At the r2SCAN level, NiSbSe (P213) shows a rms displacement along one axis at 298 K (Ni) of 0.079 Å, a rms displacement along one axis at 298 K (Sb) of 0.078 Å and a rms displacement along one axis at 298 K (Se) of 0.078 Å.

According to r2SCAN, cristobalite-type BPO4 (I-4) has a rms displacement along one axis at 298 K (B) of 0.069 Å, a rms displacement along one axis at 298 K (P) of 0.060 Å and a rms displacement along one axis at 298 K (O) of 0.079 Å.

At the r2SCAN+rVV10 level, Cl6NaRb2Rh (P-3m1) shows a rms displacement along one axis at 298 K (Rb) of 0.180 Å, a rms displacement along one axis at 298 K (Na) of 0.166 Å, a rms displacement along one axis at 298 K (Rh) of 0.130 Å and a rms displacement along one axis at 298 K (Cl) of 0.158 Å.

At the r2SCAN level, strontium hexaluminate (SrAl12O19) (P63mc) shows a rms displacement along one axis at 298 K (Sr) of 0.076 Å, a rms displacement along one axis at 298 K (Al) of 0.057 Å and a rms displacement along one axis at 298 K (O) of 0.062 Å.

According to r2SCAN, Ag6O8SeSi (I41/amd) has a rms displacement along one axis at 298 K (Ag) of 0.116 Å, a rms displacement along one axis at 298 K (Si) of 0.086 Å, a rms displacement along one axis at 298 K (Se) of 0.089 Å and a rms displacement along one axis at 298 K (O) of 0.119 Å.

According to r2SCAN, BiIn2IrO8 (Cmmm) has a rms displacement along one axis at 298 K (Bi) of 0.062 Å, a rms displacement along one axis at 298 K (In) of 0.065 Å, a rms displacement along one axis at 298 K (Ir) of 0.051 Å and a rms displacement along one axis at 298 K (O) of 0.085 Å.

At the r2SCAN+U level, Ba2CoReO6 (Fm-3m) shows a rms displacement along one axis at 298 K (Ba) of 0.079 Å, a rms displacement along one axis at 298 K (Co) of 0.074 Å, a rms displacement along one axis at 298 K (Re) of 0.060 Å and a rms displacement along one axis at 298 K (O) of 0.089 Å.

At the r2SCAN+rVV10 level, 1T-RhTe2 (P-3m1) shows a rms displacement along one axis at 298 K (Rh) of 0.093 Å and a rms displacement along one axis at 298 K (Te) of 0.097 Å.